At the vdW-DF-cx level, TiZrCd4O8 in P2221 (remark: doubtful: it includes the strain energy of another functional's geometry) shows an energy of mixing from Cd2TiO4 and Cd2ZrO4 in the P4322 structure of 4.086 meV/atom.
According to vdW-DF3-opt1, substitutional Zr on the Y site (ZrY) in PtRhYSi2 in Cmme (1 in 6) has a density of states within about 0.4 eV of the Fermi level of 0.391 states/eV per atom.
At the vdW-DF2 level, a neutral Ga-on-vanadium antisite (Ga_V) in GaRh2V in I4/mmm (32-atom cell) shows a density of states within about 0.4 eV of the Fermi level of 0.859 states/eV per atom, a spin polarisation near the Fermi level of 4.62 %, a net spin moment of the cell of 0.673 μB and a largest spin moment on one atom of 0.550 μB.
At the DFT (PBEsol) level, nickel cobalt sulfide (NiCo2S4) in I41/amd shows a density of states within about 0.4 eV of the Fermi level of 0.531 states/eV per atom.
At the DFT (PBEsol) level, Zn4PdHf in P4/mmm shows a theoretical band gap of 0.00 eV.
According to WC, substitutional Au on the Ni site (AuNi) in NiPt3La4 in Pmm2 (1 in 4) (remark: doubtful: it includes the strain energy of another functional's geometry) has a substitution energy of -1.19 eV.
According to rMS-RPBEl, substitutional In on the Ga site (InGa) in Ga2MoTi3 in P4/mmm (1 in 8) has a density of states within about 0.4 eV of the Fermi level of 0.684 states/eV per atom.
At the DFT (PBEsol) level, Ti3Pd3Ge2Si in P-62m shows a formation energy of -0.81 eV per atom.
According to DFT (PBEsol), a neutral Se vacancy in AgAlSe2 in R-3m (28-atom cell, from the pure elements) (remark: doubtful: a reported test of magnetic order or of stability may not show what is said of it) has a formation energy of 2.23 eV.
At the optPBE-vdW level, a (100)-oriented surface of Ni6Pt2Fe in C2/m (7.7 Å film) shows a density of states within about 0.2 eV of the Fermi level of 1.381 states/eV per atom, a spin polarisation near the Fermi level of -65.99 % and a largest spin moment on one atom of 2.813 μB.
According to DFT-LDA, Ge2N2O in Cmc21 has a theoretical widest gap near the Fermi level of 2.892 eV and a theoretical gap between filled and empty levels of 2.892 eV.
According to DFT (PBEsol), SnAu2Cu3 in C2 has a reflectance at 589 nm of 66.85 %, a refractive index at 589 nm of 1.954 and an extinction coefficient at 193 nm of 1.853.
According to DFT (PBEsol), ZnCd4S4Te in Imm2 (remark: doubtful) has a hole mass (harmonic mean over directions) of 0.515 m_e.
According to HSE06 hybrid DFT, NbTi4HfN6 in P4mm has a density of states within about 0.4 eV of the Fermi level of 0.325 states/eV per atom.
At the DFT (PBEsol) level, a thin film exposing the (110) face of MoTiGe4 (about 8 Å thick (on the ordered crystal's own axes), with Al for the outermost Ge) shows a work function of 4.17 eV.
At the r2SCAN+SOC level, a (100)-oriented surface of MoTiHf2Si2 in P21/m (13.8 Å film) shows a theoretical band gap of 0.00 eV.
According to DFT (PBEsol), Ni substituting for Co (site 1 of 6) in Ru3IrCo3 in P3m1 (16.7% Ni) has a lattice constant a of 2.641 Å, a lattice constant c of 28.68 Å, a mean distance from the doped site to its 12 nearest neighbours of 2.596 Å and a change in volume per atom of 0.199 %.
At the HSE12s level, the (100) surface of Rh2Pt in Pnma (5.4 Å film) shows a theoretical band gap of 0.00 eV.
According to r2SCAN+SOC, a neutral Cu-on-Zn antisite (CuZn) (site 3 of 3) in InZn6Cu6 in C2/m (26-atom cell, from the pure elements) (remark: doubtful: it includes the strain energy of another functional's geometry) has a formation energy of 0.23 eV.
At the DFT (PBEsol) level, the (010) surface of V3Se4 in C2/m (8.3 Å film) (remark: not the ground state; doubtful) shows a net magnetic moment of 0.59 μB per atom.
According to PBEsol+SOC, the (110) surface of TiVRuSn in F-43m (4.4 Å film) has a net magnetic moment of 0.75 μB per atom.
According to DFT (PBEsol), Ti13La2Se12 in C2/m (far pair) has a density of states within about 0.4 eV of the Fermi level of 0.750 states/eV per atom and an interaction energy of the pair (negative for attraction) of -1.309 eV.
At the TPSS level, AsSeBr in P21/m shows a theoretical band gap of 1.13 eV.
According to HSE06 hybrid DFT, GaAl11Cu6Ir6 in P1 (middle pair) has a density of states within about 0.4 eV of the Fermi level of 0.064 states/eV per atom.